Relaxed structures from a DFT study of a 4-layer stack of GaSe in AbbA BccB CaaC BccB stacking; sites lettered from the bottom, anions in capitals

They can include metastable forms, forms that only their symmetry keeps from distorting, and reference structures, such as a clean host or a free molecule. Many lattices were held, and may come from another functional.

A free-standing sheet (8 Ga and 8 Se atoms), relaxed in r2SCAN+rVV10:
16
Lattice="3.2484 -1.8754 0 3.2484 1.8754 0 0 0 43" pbc="T T F"
Se 0 0 7.021
Ga 2.166 0 8.184
Ga 2.166 0 10.616
Se 0 0 11.779
Se 2.166 0 15.09
Ga 4.331 0 16.252
Ga 4.331 0 18.684
Se 2.166 0 19.847
Se 4.331 0 23.153
Ga 0 0 24.315
Ga 0 0 26.748
Se 4.331 0 27.91
Se 2.166 0 31.221
Ga 4.331 0 32.384
Ga 4.331 0 34.817
Se 2.166 0 35.979

A free-standing sheet (8 Ga and 8 Se atoms), relaxed in rev-vdW-DF2:
16
Lattice="3.2759 -1.8914 0 3.2759 1.8914 0 0 0 43" pbc="T T F"
Se 0 0 7.047
Ga 2.184 0 8.229
Ga 2.184 0 10.68
Se 0 0 11.865
Se 2.184 0 15.077
Ga 4.368 0 16.26
Ga 4.368 0 18.712
Se 2.184 0 19.896
Se 4.368 0 23.105
Ga 0 0 24.289
Ga 0 0 26.74
Se 4.368 0 27.923
Se 2.184 0 31.134
Ga 4.368 0 32.319
Ga 4.368 0 34.77
Se 2.184 0 35.953

A free-standing sheet (8 Ga and 8 Se atoms), relaxed in optB86b-vdW:
16
Lattice="3.2677 -1.8866 0 3.2677 1.8866 0 0 0 43" pbc="T T F"
Se 0 0 7.045
Ga 2.178 0 8.23
Ga 2.178 0 10.677
Se 0 0 11.864
Se 2.178 0 15.077
Ga 4.357 0 16.262
Ga 4.357 0 18.709
Se 2.178 0 19.896
Se 4.357 0 23.105
Ga 0 0 24.291
Ga 0 0 26.737
Se 4.357 0 27.923
Se 2.178 0 31.135
Ga 4.357 0 32.323
Ga 4.357 0 34.769
Se 2.178 0 35.955

A free-standing sheet (8 Ga and 8 Se atoms), relaxed in LDA:
16
Lattice="3.2099 -1.8532 0 3.2099 1.8532 0 0 0 43" pbc="T T F"
Se 0 0 7.369
Ga 2.14 0 8.536
Ga 2.14 0 10.94
Se 0 0 12.111
Se 2.14 0 15.208
Ga 4.28 0 16.378
Ga 4.28 0 18.783
Se 2.14 0 19.953
Se 4.28 0 23.049
Ga 0 0 24.218
Ga 0 0 26.623
Se 4.28 0 27.792
Se 2.14 0 30.889
Ga 4.28 0 32.059
Ga 4.28 0 34.463
Se 2.14 0 35.63
